crystal, space group, method, conduction-band density-of-states effective mass [m0], CB effective density of states at 300 K [cm⁻³], energy separation to the next conduction band [eV], effective mass of a hole (m*_h) [m0], hole density-of-states effective mass [m0], N_v at 300 K [cm⁻³]
Bi2Ba4O9, "P-1, no. 2", DFT-r2SCAN, 0.86, 2e+19, 1.20, 11, 10, 7.9e+20
GaCa4Sb, "Pnma, no. 62", DFT-r2SCAN, 0.57, 1.1e+19, 0.00, 0.54, 3.8, 1.8e+20